First-principles data

We ran HSE06 on a neutral Ga-on-P antisite (site 2 of 5) in Ga5AlP5Sb (Pmm2) (24-atom cell, from the pure elements) (remark: doubtful: it includes the strain energy of another functional's geometry) and found that its formation energy is 2.95 eV.